a single Co adatom on a monolayer of Co adopting the in-plane lattice of Cu(100) was studied in r²SCAN+rVV10 (remark: not checked against measurements; the added element's arrangement is assumed), where its adatom migration barrier for hopping in the most favourable direction equals 0.716 eV and its exchange-mechanism migration barrier of the adatom at the surface equals 1.038 eV.